Calculated properties

Ir2Si-terminated MnP-type IrSi(101) / 4 atomic planes of hcp Ru(0001) / Ir2Si-terminated MnP-type IrSi(101) junction, in bottom-up order, commensurate supercell of 3:12:3 surface cells, at most 2.8% strain, no twist between close-packed rows, electrodes mutually aligned | DFT (r2SCAN) (remark: an idealized interface; a lower structure may exist) | net Q_Bader/A of the bottom IrSi 0.3 e/nm² | Bader charge transfer per unit area, Ru (positive when the Ru donates electrons) -0.6 e/nm² | areal net Bader charge of the upper IrSi 0.3 e/nm²